Calculated properties

CoPt4 (I4/mmm), (101) surface, ending in half a plane of Co over Pt / DFT (r2SCAN) / outward relaxation of surface Co atoms relative to the slab center: -0.39 Å
CaTiSiO5 (C2/c), Si on Ti's site / r²SCAN with HSE06 band edges / (1+/0) charge transition level above the VBM: 1.43 eV / (1+/0) charge transition level below the CBM: 3.26 eV